First-principles data

unsupported (001) nanosheet comprising 6 cationic layers of orthorhombic Pca21-Hf0.5Zr0.5O2, polar axis c, Hf and Zr in alternate planes, with 1 × (O replaced by N on the positive face and O replaced by F on the negative face) per 26 Å² cell by r2SCAN+rVV10 (remark: not checked against measurements) → specific surface energy (mean of both faces, relative to the crystal and free HF and NH3 and H2O at 0 K) 2.54 J m-2, energy relative to the bulk monoclinic (P21/c) phase and free HF and NH3 and H2O at 0 K 738.8 meV per cation, energy of the uncleaved crystal above the bulk monoclinic phase (space group P21/c) 39.3 meV per cation, vacuum level on the side the polarization points toward minus that on the opposite side 0.43 eV
free-standing (100) slab of antipolar orthorhombic (Pbca) HfO2 with 6 cation layers, indexed on a 10.0 × 5.2 × 5.0 Å cell, with 1 NH3 taken up on each face per 26 Å² cell by r2SCAN+rVV10 (remark: not checked against measurements) → specific surface energy (mean of both faces, relative to the crystal and free NH3 at 0 K) 1.29 J m-2, relative energy ΔE taking the bulk m-phase (P21/c) and isolated NH3 at 0 K as zero 377.6 meV per cation, energy of the uncleaved crystal above the bulk monoclinic phase (space group P21/c) 24.0 meV per cation, binding energy per adsorbed NH3 relative to the pristine film (negative for favorable binding) -1.769 eV
unsupported (011) nanosheet comprising 8 cationic layers of orthorhombic Pca21-ZrO2, polar axis c, at -1.5% biaxial strain, with 1 × (OH⁻ added on the positive face and H⁺ added on the negative face) per 37 Å² cell by HSE06 on r2SCAN+rVV10 geometries (remark: not checked against measurements) → specific surface energy (mean of both faces, relative to the equally strained crystal and free H2O at 0 K) 1.02 J m-2, energy relative to the bulk monoclinic (P21/c) phase without strain and free H2O at 0 K 370.8 meV per cation, energy of the equally strained parent crystal relative to the unstrained bulk monoclinic (P21/c) phase 77.4 meV per cation
free-standing brookite TiO2(100) slab with 6 cation layers, indexed on a 9.2 × 5.4 × 5.1 Å cell, with 4 H2O taken up on each face per 28 Å² cell by LDA on r2SCAN+rVV10 geometries (remark: the same calculation in r2SCAN+rVV10 missed its lab check) → specific surface energy (mean of both faces, relative to the crystal and free H2O at 0 K) -1.77 J m-2, binding energy per adsorbed H2O relative to the pristine film (negative for favorable binding) -1.297 eV